Simulation summary

With DD-RSH-CAM, we obtain for interstitial Zn in Bi3SbTe6 (space group R-3m) (an ordered alloy) (remark: a further charge may be stable; a lower state may be missing; this method missed its lab check) a highest stable charge of 2 e and a lowest stable charge of 0.00 e. Calculations on Cu in an interstitial position in orthorhombic antimony selenide (space group Pnma, orthorhombic) with HSE06 (remark: a lower state may be missing; a charge may not be stable; this method missed its lab check) yield a highest stable charge of 3 e. Calculations on the H adatom defect in free-standing monolayer TiS$_3$ with dielectric-dependent range-separated hybrid r²SCAN yield a highest stable charge of 1 e and a lowest stable charge of -1 e. Calculations on Na replacing Ta in LiNbO3-type lithium tantalate with r²SCAN with HSE06 band edges (remark: a further charge may be stable) yield a highest stable charge of 0.00 e and a lowest stable charge of -4 e. Calculations on I replacing As in luzonite Ga$_3$AlAs$_4$ (space group P-43m, cubic) (ordered alloy) with r²SCAN with HSE06 band edges (remark: a further charge may be stable) yield a highest stable charge of 2 e and a lowest stable charge of 0.00 e. With r²SCAN+rVV10 with HSE06 band edges, we obtain for interstitial Cu in MgZnSe2 (space group P-4m2) (an ordered alloy) (remark: a lower state may be missing) a highest stable charge of 1 e and a lowest stable charge of 0.00 e. Calculations on I on As's site in Al8SbAs7 (space group F-43m) (an ordered alloy, on the 4b site with 4 Al neighbours at a mean 2.48 Å) with r²SCAN with HSE06 band edges (remark: a further charge may be stable) yield a highest stable charge of 2 e and a lowest stable charge of 0.00 e. With DD-RSH-CAM, we obtain for Zr on Ge's site in Ge4SeS3 (space group P-1) (an ordered alloy, on the 2i site with 2 S + 1 Se neighbours at a mean 2.48 Å) (remark: a further charge may be stable) a highest stable charge of 2 e and a lowest stable charge of 0.00 e. Calculations on Na replacing Ti in cubic strontium titanate with HSE06 (remark: a further charge may be stable) yield a highest stable charge of 1 e. With HSE06, we obtain for Li replacing La in rhombohedral lanthanum aluminate (space group R-3c, rhombohedral) (remark: a further charge may be stable) a highest stable charge of 0.00 e and a lowest stable charge of -2 e. Calculations on Cr replacing Dy in cubic dysprosium oxide (Wyckoff 8a site, 6-fold coordinated by O, mean neighbour distance 2.28 Å) with HSE06 (remark: this method missed its lab check) yield a highest stable charge of 2 e and a lowest stable charge of -1 e. Calculations on B in an interstitial position in rock salt lead selenide (space group Fm-3m, cubic) with DD-RSH-CAM (remark: a lower state may be missing; a further charge may be stable; this method missed its lab check) yield a highest stable charge of 3 e and a lowest stable charge of 0.00 e.